Computed values

Formula  Symmetry  Case  Functional  Remark  ¹⁷⁷Hf isotropic hyperfine parameter a_iso [MHz]  ¹⁷⁷Hf anisotropic hyperfine parameter b (A∥ = a + 2b) [MHz]
monoclinic HfO2  P21/c  substitutional indium on the hafnium site, charge 0, spin 1/2, about C1 symmetry, nucleus: Hf with 7 O at 2.05 to 2.25 Å, 2.11 Å from the atom with the most spin  DD-PBE0 on HSE06 geometries  a lower, rearranged state exists; the isotropic part lacks core polarization  -15.4  -0.63